Relaxed structures from a DFT study of Pd on Si's site at the 90° Shockley partial in Si (Fd-3m)

They can include metastable forms and reference structures, such as a clean host or a free molecule. Learned potentials proposed many of the starting structures, and made any amorphous part.

The defect in the dipole's cell (PdSi575), relaxed in r2SCAN:
576
Lattice="18.8602 -18.9094 0.0129 21.0645 18.9094 -0.0214 0 0 15.3992" pbc="T T T"
Si 19.639 -16.146 0.035
Si 21.814 -15.313 0.047
Si 15.076 -12.996 0.032
Si 17.297 -12.198 0.042
Si 23.91 -12.147 0.02
Si 10.569 -9.865 0.037
Si 12.816 -9.056 0.031
Si 19.495 -9.013 0.027
Si 8.265 -5.882 0.016
Si 15.095 -5.91 0.022
Si 28.353 -5.928 0.01
Si 28.392 -3.584 0.021
Si 8.188 -3.508 0.002
Si 15.179 -3.538 0.006
Si 3.681 -2.756 0.025
Si 17.74 -0.39 -0.004
Si 1.083 0.4 0.039
Si 34.018 2.705 0.022
Si 7.335 2.795 0.004
Si 20.26 2.757 -0.003
Si 13.742 2.892 0.013
Si 29.335 3.434 0.048
Si 36.227 3.548 0.017
Si 15.952 3.603 0
Si 22.511 3.55 0
Si 29.364 5.831 0.027
Si 16.012 5.939 0.004
Si 22.617 5.907 0.001
Si 31.612 6.643 0.01
Si 18.223 6.71 -0.001
Si 24.862 6.681 0.007
Si 24.894 9.047 0.006
Si 18.244 9.056 0.001
Si 13.845 9.822 0.02
Si 20.453 9.848 -0.002
Si 27.131 9.829 0.021
Si 20.423 12.204 -0.003
Si 27.108 12.205 0.007
Si 16.021 12.937 -0.014
Si 22.632 12.994 -0.002
Si 22.538 15.353 -0.002
Si 18.105 16.132 -0.008
Si 21.711 -12.938 0.064
Si 17.281 -9.832 0.051
Si 3.347 -0.397 0.089
Si 7.629 0.431 0.074
Si 13.827 12.155 0.052
Si 30.604 -2.855 0.152
Si 13.35 0.609 0.26
Si 31.139 -0.612 0.659
Si 11.136 0.616 1.253
Si 33.34 -0.615 1.66
Si 11.726 -3.427 1.807
Si 10.575 2.867 1.758
Si 25.014 -12.953 1.926
Si 27.177 -9.817 1.902
Si 29.398 -9.097 1.921
Si 22.824 -9.001 1.914
Si 29.401 -6.777 1.925
Si 22.876 -6.655 1.9
Si 9.443 -6.636 1.936
Si 18.434 -5.856 1.891
Si 25.083 -5.887 1.903
Si 11.697 -5.827 1.875
Si 18.525 -3.502 1.91
Si 25.158 -3.537 1.914
Si 33.75 -2.903 1.926
Si 27.373 -2.776 1.948
Si 14.065 -2.706 1.907
Si 20.781 -2.727 1.909
Si 21.053 -0.381 1.897
Si 27.621 -0.419 1.878
Si 23.326 0.402 1.854
Si 37.71 0.402 1.922
Si 23.624 2.749 1.912
Si 4.068 2.767 1.945
Si 16.967 2.754 1.931
Si 32.733 3.384 1.937
Si 19.193 3.548 1.927
Si 25.918 3.496 1.913
Si 6.22 3.613 1.908
Si 12.71 3.728 1.918
Si 32.722 5.801 1.931
Si 19.295 5.903 1.925
Si 25.99 5.871 1.922
Si 12.73 6.036 1.927
Si 14.946 6.737 1.93
Si 21.52 6.699 1.926
Si 8.334 6.77 1.86
Si 28.271 9.03 1.944
Si 14.95 9.064 1.941
Si 21.554 9.058 1.926
Si 17.15 9.846 1.927
Si 23.781 9.846 1.928
Si 17.117 12.189 1.925
Si 23.758 12.211 1.926
Si 19.31 12.986 1.923
Si 25.982 13.009 1.931
Si 19.212 15.336 1.917
Si 21.397 16.141 1.92
Si 21.081 18.5 1.933
Si 16.325 -16.146 1.955
Si 18.527 -15.337 1.96
Si 18.42 -12.977 1.97
Si 13.901 -12.26 1.957
Si 20.596 -12.091 2.002
Si 13.943 -9.866 1.971
Si 20.599 -9.69 1.994
Si 16.224 -9.085 2.028
Si 9.436 -9.041 1.953
Si 16.209 -6.701 1.96
Si 31.594 -6.015 2.016
Si 4.836 -3.534 1.954
Si 7.059 -2.704 1.96
Si 14.532 -0.376 2.006
Si 4.475 0.419 2.007
Si 16.75 0.399 1.953
Si 30.386 2.648 2.033
Si 28.252 6.631 1.965
Si 31.576 -3.691 2.086
Si 6.789 -0.336 2.109
Si 29.816 0.341 2.322
Si 11.234 -0.342 3.462
Si 19.669 -6.638 3.71
Si 34.242 0.318 3.681
Si 9.464 3.684 3.693
Si 23.869 -9.841 3.842
Si 26.074 -9.065 3.833
Si 26.094 -6.737 3.837
Si 12.806 -6.636 3.83
Si 28.309 -6.04 3.847
Si 21.826 -5.811 3.814
Si 21.895 -3.478 3.828
Si 10.664 -2.65 3.755
Si 24.113 -2.717 3.835
Si 24.316 -0.374 3.815
Si 36.561 -0.424 3.787
Si 26.529 0.387 3.771
Si 33.967 2.677 3.836
Si 13.684 2.78 3.824
Si 20.274 2.751 3.848
Si 22.525 3.543 3.84
Si 22.629 5.907 3.845
Si 9.443 6.009 3.761
Si 18.206 6.688 3.849
Si 24.876 6.685 3.845
Si 11.636 6.772 3.848
Si 18.235 9.038 3.848
Si 24.912 9.061 3.848
Si 20.414 12.193 3.849
Si 22.622 12.984 3.849
Si 22.52 15.34 3.845
Si 18.108 16.14 3.84
Si 19.642 -16.151 3.883
Si 21.823 -15.333 3.879
Si 15.021 -13.065 3.882
Si 21.715 -12.979 3.877
Si 17.239 -12.312 3.904
Si 23.91 -12.185 3.857
Si 10.554 -9.872 3.872
Si 12.786 -9.037 3.863
Pd 19.379 -8.957 3.875
Si 15.072 -5.881 3.865
Si 8.327 -5.803 3.869
Si 28.334 -3.732 3.857
Si 34.817 -3.616 3.88
Si 15.139 -3.502 3.866
Si 8.314 -3.388 3.858
Si 3.657 -2.767 3.87
Si 17.431 -2.748 3.852
Si 3.334 -0.406 3.877
Si 17.729 -0.395 3.915
Si 1.102 0.401 3.854
Si 13.432 0.422 3.898
Si 19.999 0.4 3.862
Si 26.994 2.71 3.875
Si 7.289 2.895 3.858
Si 36.187 3.492 3.85
Si 15.901 3.552 3.852
Si 29.358 5.824 3.921
Si 15.99 5.904 3.854
Si 31.61 6.634 3.865
Si 11.631 9.091 3.854
Si 13.851 9.814 3.874
Si 20.444 9.838 3.851
Si 27.152 9.86 3.86
Si 13.841 12.136 3.906
Si 27.15 12.252 3.851
Si 16.019 12.952 3.86
Si 17.279 -9.995 4
Si 30.468 -2.873 4.022
Si 29.328 3.426 3.982
Si 7.7 0.605 4.125
Si 29.91 -0.623 4.528
Si 9.905 0.607 5.123
Si 27.695 -0.615 5.517
Si 10.441 2.852 5.626
Si 20.446 -9.913 5.746
Si 22.677 -9.063 5.714
Si 18.479 -5.987 5.695
Si 18.557 -3.595 5.737
Si 11.716 -3.437 5.739
Si 33.41 -0.441 5.719
Si 37.69 0.378 5.712
Si 8.346 6.75 5.71
Si 16.285 -16.178 5.801
Si 18.496 -15.395 5.816
Si 18.391 -13.049 5.825
Si 25.011 -12.94 5.793
Si 13.926 -12.225 5.805
Si 20.59 -12.245 5.815
Si 13.889 -9.849 5.799
Si 27.181 -9.826 5.75
Si 16.124 -9.085 5.826
Si 29.39 -9.066 5.788
Si 9.433 -9.048 5.798
Si 16.212 -6.717 5.758
Si 22.8 -6.713 5.751
Si 29.396 -6.745 5.795
Si 9.44 -6.647 5.791
Si 31.601 -6.005 5.839
Si 25.017 -5.948 5.76
Si 11.69 -5.836 5.766
Si 4.821 -3.552 5.785
Si 25.088 -3.608 5.766
Si 27.299 -2.9 5.762
Si 20.792 -2.751 5.76
Si 33.704 -2.802 5.786
Si 7.03 -2.708 5.774
Si 14.026 -2.702 5.814
Si 21.066 -0.399 5.78
Si 4.315 0.41 5.828
Si 16.592 0.404 5.836
Si 23.306 0.408 5.764
Si 16.955 2.748 5.778
Si 4.072 2.776 5.79
Si 23.601 2.757 5.776
Si 19.189 3.54 5.77
Si 25.876 3.53 5.779
Si 32.851 3.496 5.795
Si 6.229 3.634 5.802
Si 12.655 3.582 5.751
Si 12.698 5.927 5.758
Si 19.294 5.899 5.772
Si 25.972 5.895 5.781
Si 32.773 5.87 5.79
Si 14.911 6.693 5.78
Si 21.522 6.689 5.771
Si 28.229 6.665 5.815
Si 14.933 9.033 5.795
Si 21.555 9.049 5.773
Si 28.261 9.05 5.792
Si 17.141 9.814 5.774
Si 23.782 9.834 5.775
Si 17.121 12.155 5.771
Si 23.753 12.199 5.771
Si 19.306 12.985 5.772
Si 25.975 12.993 5.775
Si 19.216 15.341 5.768
Si 21.404 16.142 5.771
Si 21.1 18.504 5.751
Si 31.579 -3.683 5.895
Si 6.525 -0.373 5.886
Si 14.27 -0.339 5.942
Si 30.629 2.673 5.894
Si 31.226 0.365 6.178
Si 9.813 -0.374 7.309
Si 26.778 0.331 7.534
Si 10.413 -2.682 7.596
Si 24.455 -0.409 7.631
Si 34.514 0.363 7.606
Si 9.459 3.676 7.585
Si 9.433 5.999 7.637
Si 19.637 -16.169 7.738
Si 21.822 -15.361 7.733
Si 15.06 -13.01 7.735
Si 21.727 -13.006 7.737
Si 17.281 -12.221 7.743
Si 23.901 -12.155 7.703
Si 10.54 -9.868 7.732
Si 23.833 -9.813 7.659
Si 12.773 -9.059 7.721
Si 19.458 -9.073 7.713
Si 26.061 -9.038 7.657
Si 12.829 -6.674 7.674
Si 19.523 -6.712 7.676
Si 26.12 -6.699 7.684
Si 8.264 -5.884 7.714
Si 15.095 -5.915 7.688
Si 21.745 -5.905 7.686
Si 28.335 -5.935 7.712
Si 28.384 -3.589 7.723
Si 34.808 -3.64 7.686
Si 8.189 -3.51 7.701
Si 15.182 -3.546 7.693
Si 21.855 -3.544 7.692
Si 3.683 -2.759 7.725
Si 17.461 -2.786 7.671
Si 24.089 -2.752 7.688
Si 17.748 -0.425 7.691
Si 36.722 -0.421 7.672
Si 1.082 0.383 7.741
Si 19.98 0.399 7.683
Si 20.26 2.75 7.698
Si 27.023 2.692 7.666
Si 34.009 2.696 7.723
Si 7.334 2.793 7.702
Si 13.742 2.891 7.712
Si 29.33 3.43 7.75
Si 22.51 3.546 7.701
Si 36.218 3.536 7.719
Si 15.951 3.603 7.699
Si 29.357 5.827 7.728
Si 16.012 5.939 7.704
Si 22.617 5.905 7.702
Si 31.603 6.639 7.712
Si 11.639 6.738 7.678
Si 18.223 6.71 7.698
Si 24.862 6.68 7.708
Si 24.894 9.046 7.706
Si 11.635 9.06 7.683
Si 18.247 9.056 7.702
Si 13.843 9.822 7.719
Si 20.456 9.848 7.698
Si 27.13 9.829 7.72
Si 20.424 12.204 7.697
Si 27.107 12.205 7.706
Si 16.02 12.936 7.687
Si 22.633 12.994 7.698
Si 22.539 15.352 7.698
Si 18.104 16.126 7.694
Si 17.238 -9.855 7.755
Si 3.349 -0.401 7.789
Si 7.628 0.429 7.774
Si 13.826 12.155 7.753
Si 30.598 -2.859 7.854
Si 13.349 0.608 7.958
Si 31.135 -0.615 8.362
Si 11.135 0.615 8.953
Si 33.338 -0.611 9.366
Si 11.727 -3.428 9.504
Si 10.573 2.867 9.457
Si 25.01 -12.951 9.617
Si 20.587 -9.85 9.639
Si 27.158 -9.817 9.583
Si 29.384 -9.097 9.611
Si 22.789 -9.04 9.615
Si 29.397 -6.778 9.622
Si 16.172 -6.694 9.639
Si 22.831 -6.69 9.612
Si 9.443 -6.637 9.634
Si 18.419 -5.916 9.606
Si 25.048 -5.909 9.611
Si 11.699 -5.827 9.569
Si 18.524 -3.551 9.62
Si 25.141 -3.556 9.616
Si 33.749 -2.901 9.629
Si 20.773 -2.751 9.613
Si 27.358 -2.786 9.65
Si 14.068 -2.711 9.599
Si 21.049 -0.399 9.601
Si 27.612 -0.429 9.579
Si 16.752 0.39 9.641
Si 23.32 0.392 9.554
Si 37.708 0.396 9.622
Si 16.968 2.748 9.624
Si 23.621 2.741 9.613
Si 4.072 2.757 9.648
Si 32.729 3.381 9.639
Si 19.192 3.547 9.625
Si 25.914 3.491 9.614
Si 6.218 3.613 9.604
Si 12.709 3.727 9.617
Si 32.716 5.796 9.633
Si 19.295 5.902 9.624
Si 25.987 5.868 9.623
Si 12.729 6.034 9.626
Si 14.944 6.737 9.628
Si 21.52 6.699 9.625
Si 8.33 6.77 9.556
Si 28.265 9.029 9.647
Si 14.95 9.064 9.639
Si 21.556 9.058 9.626
Si 17.15 9.845 9.625
Si 23.783 9.846 9.629
Si 17.118 12.188 9.625
Si 23.759 12.211 9.627
Si 19.31 12.985 9.623
Si 25.983 13.009 9.632
Si 19.212 15.334 9.619
Si 21.398 16.137 9.622
Si 21.08 18.494 9.637
Si 16.32 -16.154 9.655
Si 18.521 -15.354 9.661
Si 18.416 -12.998 9.662
Si 13.891 -12.261 9.657
Si 20.621 -12.204 9.656
Si 13.885 -9.869 9.652
Si 16.122 -9.07 9.675
Si 9.428 -9.041 9.657
Si 31.591 -6.016 9.715
Si 4.837 -3.534 9.655
Si 7.062 -2.706 9.661
Si 14.533 -0.38 9.701
Si 4.479 0.412 9.71
Si 30.382 2.644 9.735
Si 28.249 6.629 9.667
Si 31.575 -3.691 9.787
Si 6.792 -0.339 9.81
Si 29.808 0.337 10.021
Si 11.234 -0.343 11.161
Si 34.252 0.333 11.381
Si 9.462 3.685 11.393
Si 23.882 -9.847 11.538
Si 26.082 -9.067 11.527
Si 19.525 -6.698 11.531
Si 26.094 -6.739 11.534
Si 12.799 -6.634 11.53
Si 28.309 -6.039 11.544
Si 21.748 -5.9 11.536
Si 21.852 -3.545 11.535
Si 24.078 -2.756 11.536
Si 10.666 -2.652 11.454
Si 17.425 -2.741 11.545
Si 24.296 -0.401 11.515
Si 36.565 -0.421 11.491
Si 26.514 0.371 11.47
Si 33.985 2.699 11.536
Si 13.684 2.778 11.522
Si 20.272 2.751 11.546
Si 22.524 3.543 11.539
Si 36.208 3.528 11.548
Si 15.9 3.551 11.544
Si 22.628 5.906 11.545
Si 9.439 6.011 11.46
Si 18.205 6.688 11.546
Si 24.875 6.685 11.545
Si 11.634 6.772 11.546
Si 18.235 9.038 11.546
Si 11.626 9.091 11.544
Si 20.415 12.194 11.549
Si 22.623 12.985 11.55
Si 22.521 15.341 11.547
Si 18.109 16.142 11.541
Si 19.644 -16.149 11.585
Si 21.827 -15.339 11.584
Si 15.062 -13.015 11.576
Si 21.727 -12.988 11.584
Si 17.285 -12.218 11.584
Si 23.917 -12.189 11.557
Si 10.548 -9.872 11.577
Si 17.26 -9.852 11.589
Si 19.481 -9.057 11.566
Si 12.777 -9.034 11.568
Si 15.062 -5.874 11.564
Si 8.331 -5.804 11.57
Si 28.333 -3.732 11.555
Si 34.818 -3.614 11.579
Si 15.134 -3.497 11.565
Si 8.316 -3.388 11.558
Si 3.657 -2.764 11.572
Si 3.336 -0.402 11.583
Si 17.726 -0.392 11.607
Si 1.102 0.403 11.555
Si 13.434 0.418 11.595
Si 19.997 0.4 11.559
Si 26.985 2.699 11.575
Si 7.287 2.898 11.558
Si 29.355 5.82 11.622
Si 15.99 5.903 11.55
Si 31.607 6.632 11.566
Si 24.913 9.061 11.55
Si 13.848 9.813 11.568
Si 20.444 9.838 11.551
Si 27.154 9.86 11.564
Si 13.842 12.135 11.602
Si 27.153 12.253 11.552
Si 16.02 12.953 11.559
Si 30.467 -2.871 11.721
Si 29.322 3.421 11.682
Si 7.7 0.607 11.825
Si 29.911 -0.62 12.227
Si 9.905 0.608 12.822
Si 27.697 -0.612 13.216
Si 10.441 2.853 13.325
Si 27.192 -9.825 13.447
Si 18.43 -5.892 13.448
Si 11.717 -3.437 13.441
Si 33.416 -0.432 13.417
Si 37.697 0.394 13.411
Si 12.656 3.581 13.449
Si 8.347 6.751 13.413
Si 16.299 -16.156 13.499
Si 18.506 -15.355 13.508
Si 18.41 -12.996 13.513
Si 25.01 -12.937 13.5
Si 13.942 -12.208 13.501
Si 20.615 -12.194 13.513
Si 13.924 -9.832 13.492
Si 20.59 -9.84 13.498
Si 29.398 -9.065 13.484
Si 9.441 -9.048 13.507
Si 16.16 -9.048 13.516
Si 22.795 -9.049 13.466
Si 16.19 -6.682 13.48
Si 22.823 -6.703 13.462
Si 29.403 -6.743 13.489
Si 9.443 -6.646 13.494
Si 31.606 -6.003 13.535
Si 25.034 -5.937 13.46
Si 11.693 -5.836 13.472
Si 4.821 -3.551 13.486
Si 25.094 -3.602 13.466
Si 18.537 -3.535 13.459
Si 27.304 -2.894 13.46
Si 33.707 -2.795 13.483
Si 7.029 -2.704 13.474
Si 14.026 -2.703 13.518
Si 20.787 -2.741 13.461
Si 21.067 -0.393 13.477
Si 4.314 0.421 13.535
Si 16.588 0.414 13.529
Si 23.306 0.41 13.462
Si 4.068 2.792 13.505
Si 16.953 2.754 13.473
Si 23.601 2.758 13.474
Si 19.188 3.544 13.467
Si 25.875 3.53 13.478
Si 32.859 3.506 13.494
Si 6.229 3.637 13.504
Si 12.697 5.927 13.456
Si 19.293 5.901 13.471
Si 25.973 5.896 13.48
Si 32.786 5.88 13.486
Si 14.911 6.691 13.477
Si 21.522 6.69 13.47
Si 28.23 6.666 13.515
Si 14.93 9.031 13.491
Si 21.554 9.05 13.473
Si 28.266 9.051 13.497
Si 17.139 9.814 13.472
Si 23.781 9.835 13.475
Si 17.121 12.155 13.469
Si 23.754 12.199 13.471
Si 19.306 12.986 13.472
Si 25.976 12.994 13.475
Si 19.216 15.343 13.469
Si 21.404 16.146 13.472
Si 21.103 18.51 13.452
Si 31.583 -3.68 13.592
Si 6.523 -0.368 13.587
Si 14.269 -0.339 13.643
Si 30.635 2.678 13.591
Si 31.231 0.369 13.874
Si 9.813 -0.373 15.009
Si 26.783 0.337 15.232
Si 10.413 -2.681 15.297
Si 24.46 -0.4 15.329
Si 34.519 0.37 15.306
Si 9.46 3.677 15.286
Si 9.435 6 15.339
Si 23.905 -9.806 15.389
Si 26.112 -9.029 15.373
Si 12.833 -6.671 15.386
Si 19.529 -6.658 15.374
Si 26.144 -6.691 15.38
Si 21.761 -5.882 15.385
Si 34.81 -3.638 15.382
Si 21.863 -3.525 15.389
Si 17.443 -2.735 15.378
Si 24.098 -2.741 15.387
Si 36.727 -0.412 15.369
Si 19.98 0.41 15.38
Si 27.027 2.698 15.364
Si 11.641 6.739 15.378
Si 11.637 9.061 15.384
